Calculations on the lithium platinum antimonide Li<sub>2</sub>PtSb (space group F-43m) (wavelength: 800, thickness: 10) with GGA-PBEsol yield a polarization contrast in reflectance at 800 nm of 0 points.